DFT results

Ca3AlO [Pm-3m], under uniaxial strain of -0.5% in the [110] direction by PBEsol → lowest optical phonon at the zone centre (negative if imaginary) 147.3 cm⁻¹
Rh3Sn [I4/mmm] by SevenNet-l3i5 (machine-learned potential) → lowest optical phonon at the zone centre (negative if imaginary) 99.67 cm⁻¹
TaWGe2 [Pm] by HSE03 → lowest optical phonon at the zone centre (negative if imaginary) 43.80 cm⁻¹
MgPt3Se8 [R-3m] by HSE06+D3(BJ) → lowest optical phonon at the zone centre (negative if imaginary) 61.67 cm⁻¹
Sc2AlN3 [Pmmm] by r2SCAN → lowest optical phonon at the zone centre (negative if imaginary) 16.94 cm⁻¹
NaBiTi2O6 [R3], lattice fixed to that of NaBiHf2O6 by PBEsol → lowest optical phonon at the zone centre (negative if imaginary) 31.55 cm⁻¹
MgCd2ZnSO3 [Pm] by HSE12s → lowest optical phonon at the zone centre (negative if imaginary) 68.71 cm⁻¹
D03 Fe3Si, under uniaxial strain of -0.8% in the [001] direction by r2SCAN → lowest optical phonon at the zone centre (negative if imaginary) 237.7 cm⁻¹
SiC [P3m1], under uniaxial strain of +3% in the [11-20] direction by non-SCC DFTB (tight binding) → lowest optical phonon at the zone centre (negative if imaginary) 163.4 cm⁻¹
MgCd3SSe3 [R3m], (0001) biaxial strain, ε∥ = +2%, ε⊥ = 0 by PBEsol → lowest optical phonon at the zone centre (negative if imaginary) 30.73 cm⁻¹
ZnCd2Se3 [P3m1], -1% uniaxial strain along [0001] by r2SCAN → lowest optical phonon at the zone centre (negative if imaginary) 22.70 cm⁻¹
WTaAl10 [P312] by PET-OMat-S (machine-learned potential) → lowest optical phonon at the zone centre (negative if imaginary) 118.1 cm⁻¹
Sc2RuFe [P4/mmm] by HSE06 (remark: doubtful) → lowest optical phonon at the zone centre (negative if imaginary) 129.8 cm⁻¹
VIrCo [P63/mmc], (0001) biaxial strain, ε = -1.5% by MACE-MPA-0 (machine-learned potential) → lowest optical phonon at the zone centre (negative if imaginary) 108.4 cm⁻¹
L21 TaCo2Al, (001) biaxial strain, ε = -2.25% by PBEsol → lowest optical phonon at the zone centre (negative if imaginary) 198.2 cm⁻¹
SiSSe [Ima2], (010) biaxial strain, ε∥ = +2%, ε⊥ = 0 by r²SCAN+D3(BJ) → lowest optical phonon at the zone centre (negative if imaginary) 57.65 cm⁻¹
K2RhO2F [P-3m1] by r2SCAN → lowest optical phonon at the zone centre (negative if imaginary) 103.7 cm⁻¹, mean lattice thermal conductivity at 300 K 10.99 W/(m K), lattice thermal conductivity across the c axis at 300 K 13.88 W/(m K), lattice thermal conductivity along the c axis at 300 K 5.227 W/(m K), mean lattice thermal conductivity at 300 K with a single isotope of each element 11.13 W/(m K)
Cu3Sn [I4/mmm] by HSE12 → lowest optical phonon at the zone centre (negative if imaginary) 93.55 cm⁻¹
Sn2ZnN [C2/m] by PET-MAD-S 1.6 (machine-learned potential) → lowest optical phonon at the zone centre (negative if imaginary) -293.5 cm⁻¹
Ga4PAs2Sb [I-42m] by r2SCAN → lowest optical phonon at the zone centre (negative if imaginary) 77.87 cm⁻¹, mean lattice thermal conductivity at 300 K 25.75 W/(m K), lattice thermal conductivity across the c axis at 300 K 26.10 W/(m K), lattice thermal conductivity along the c axis at 300 K 25.05 W/(m K), mean lattice thermal conductivity at 300 K with a single isotope of each element 26.36 W/(m K)
B19 WIr [Pmma], (010) biaxial strain, ε∥ = -2.25%, ε⊥ = 0 by vdW-DF2 → lowest optical phonon at the zone centre (negative if imaginary) 94.51 cm⁻¹
AlB2PAs2 [Imm2], at 5 GPa by PBEsol → lowest optical phonon at the zone centre (negative if imaginary) 133.7 cm⁻¹, mean lattice thermal conductivity at 300 K 104.2 W/(m K), mean lattice thermal conductivity at 300 K with a single isotope of each element 105.1 W/(m K)
C2F6O3 [P-1], pressure: 6 GPa by r²SCAN+D3(BJ) → lowest optical phonon at the zone centre (negative if imaginary) 62.01 cm⁻¹
Sr3Ti2SnO9 [P-3m1], -1.2% uniaxial strain along [11-20] by PBEsol → lowest optical phonon at the zone centre (negative if imaginary) -40.81 cm⁻¹, mean electronic relative permittivity 5.330, long-wavelength refractive index (mean over directions) 2.309